compound & space group & case & theory & remark & result \\
\hline
Si(100)-(2×1), with one NH2 and one H on each dimer, and every NH2 on the same side of the row & - & gain peak (mostly the scissor of NH2 bonded to Si) in the infrared difference spectrum (after less before, reacting groups only, field normal to the surface, 20 cm-1 line width) of the step N-H* + MoO2Cl2 → N-MoO2Cl* + HCl, 1.2 nm² cell & r2SCAN+rVV10 & the product may have lower forms & harmonic normal-mode frequency 1547 cm^-1 \\
(NH$_{2}$ + H)/AlN(10$\bar{1}$0) at full coverage (one NH$_{2}$ atop each surface Al, one H atop each surface N) & - & gain peak (mostly the antisymmetric deformation of CH3 bonded to Si) in the infrared difference spectrum (after less before, reacting groups only, field normal to the surface, 20 cm-1 line width) of the step N-H* + SiMe3(NMe2) → N-SiMe3* + HNMe2, computational cell 0.9 nm² in area & r2SCAN+rVV10 & the product may have lower forms & harmonic normal-mode frequency 1457 cm^-1 \\
diamond-cubic Ge & Fd-3m & interstitial F next to interstitial H, at the measured lattice, charge 0, C3v symmetry, local vibrational mode: the highest of 3, mainly a stretch of Ge-H & RPBE & the structure may be metastable in r2SCAN; rough, as the stretch pulls hard on its neighbours & harmonic vibrational frequency (64-site supercell, single k-point) 2027 cm^-1 \\
β-phase Si$_{3}$N$_{4}$ (0001) surface with areal densities of 6.0 NH$_{2}$/nm² and 6.0 NH/nm² & - & band of the Si-N stretch of NH2 bonded to Si (mixed with the motion of the slab's own bonds; skeletal bend at Si bonded to four N; 9 modes per cell), computational cell 1.5 nm² in area & PBEsol & such values missed their lab check in r2SCAN+rVV10 & intensity-weighted band centre (harmonic) 812 cm^-1 \\
gaseous SnClBr2 & - & name: dibromochlorotin & ωB97X-D3(BJ) & - & mode 1 harmonic frequency (6 modes sorted low to high) 68 cm^-1; mode 2 harmonic frequency (6 modes sorted low to high) 86 cm^-1; mode 3 harmonic frequency (6 modes sorted low to high) 102 cm^-1; mode 4 harmonic frequency (6 modes sorted low to high) 253 cm^-1; mode 5 harmonic frequency (6 modes sorted low to high) 281 cm^-1; mode 6 harmonic frequency (6 modes sorted low to high) 379 cm^-1 \\
gaseous IO2⁻ & - & singlet, anion of: iodine dioxide & ωB97X-D3(BJ) & - & mode 1 harmonic frequency (3 modes sorted low to high) 259 cm^-1; mode 2 harmonic frequency (3 modes sorted low to high) 746 cm^-1; mode 3 harmonic frequency (3 modes sorted low to high) 758 cm^-1 \\
m-HfO$_{2}$ & - & Si$_{Hf}$-F$_{i}$, charge -1, C1 symmetry, local vibrational mode: the 2nd highest of 4, mainly a stretch of O-Si & HSE06 at r2SCAN's lattice & its lab check passed, but had no case like this & mode frequency (harmonic) 1047 cm^-1 \\
gaseous HONO⁺ & - & doublet, cation of: nitrous acid & ωB97X-D3(BJ) & - & mode 1 harmonic frequency (6 modes sorted low to high) 645 cm^-1; mode 2 harmonic frequency (6 modes sorted low to high) 654 cm^-1; mode 3 harmonic frequency (6 modes sorted low to high) 1102 cm^-1; mode 4 harmonic frequency (6 modes sorted low to high) 1363 cm^-1; mode 5 harmonic frequency (6 modes sorted low to high) 1915 cm^-1; mode 6 harmonic frequency (6 modes sorted low to high) 3547 cm^-1 \\
a-SiO$_{2}$ surface at a coverage of 4.1 OH/nm² & - & band of the bend of OH bonded to Mo and Si (one mode per cell) at the reacting site before the step O-H* + O-MoCl4* → (O)2MoCl3* + HCl (earlier: MoCl5 binds at O-H and loses Cl as HCl), computational cell 1.5 nm² in area & r2SCAN+rVV10 & such values missed their lab check in r2SCAN+rVV10; one small patch, and a learned potential made the glass & harmonic normal-mode frequency 1229 cm^-1 \\
monoclinic ordered Hf$_{0.5}$Zr$_{0.5}$O$_{2}$ & #7 & Ga$_{Hf}$-H$_{i}$, polar orthorhombic phase, Hf and Zr in alternate (001) planes, charge -2, C1 symmetry, local vibrational mode: the 3rd highest of 3 & PBEsol at r2SCAN's lattice & the structure may be metastable in r2SCAN & mode frequency (harmonic) 1053 cm^-1 \\
zinc-blende GaAs & - & As$_{Ga}$-C$_{As}$, charge -1, C3v symmetry, local vibrational mode: the 2nd highest of 2 & HSE06 at r2SCAN's lattice & the cell may be too small & harmonic vibrational frequency (64-site supercell, single k-point) 472 cm^-1 \\
GaN(0001), with NH2 on three in four of the top Ga atoms and NH3 on the rest & - & band of the rock of NH2 bonded to Ga (mixed with the wag of NH2 bonded to Ga; the 3rd highest in wavenumber of 3 such; 2 modes per cell), 1.0 nm² cell & rev-vdW-DF2 & the slab has an unscreened polarization field & intensity-weighted band centre (harmonic) 770 cm^-1 \\
hydroxylated α-Al2O3(0001), with 15.3 bridging OH per nm² & - & band of the rock of CH3 bonded to O (6 modes per cell) at the reacting site after the step O-H* + Hf(OMe)4 → O-Hf(OMe)3* + MeOH, 1.4 nm² cell & r2SCAN+rVV10 & such values missed their lab check in r2SCAN+rVV10; the product may have lower forms & intensity-weighted band centre (harmonic) 1176 cm^-1; harmonic frequency of the deuterated isotopologue (D replacing H) 913 cm^-1 \\
h-BN & - & Mg$_{B}$-H$_{i}$, at the measured lattice, charge 0, Cs symmetry, local vibrational mode: the only one, mainly a stretch of N-H & PBEsol & - & mode frequency (harmonic) 3201 cm^-1 \\
gaseous HCOCl⁻ & - & doublet, in loosely held pieces, anion of: formyl chloride & ωB97X-D3(BJ) & - & mode 1 harmonic frequency (6 modes sorted low to high) 121 cm^-1; mode 2 harmonic frequency (6 modes sorted low to high) 233 cm^-1; mode 3 harmonic frequency (6 modes sorted low to high) 446 cm^-1; mode 4 harmonic frequency (6 modes sorted low to high) 1174 cm^-1; mode 5 harmonic frequency (6 modes sorted low to high) 1884 cm^-1; mode 6 harmonic frequency (6 modes sorted low to high) 2428 cm^-1 \\
gaseous MnBr2⁻ & - & quintet, anion of: manganese dibromide & ωB97X-D3(BJ) & - & mode 1 harmonic frequency (4 modes sorted low to high) 73 cm^-1; mode 2 harmonic frequency (4 modes sorted low to high) 73 cm^-1; mode 3 harmonic frequency (4 modes sorted low to high) 174 cm^-1; mode 4 harmonic frequency (4 modes sorted low to high) 326 cm^-1 \\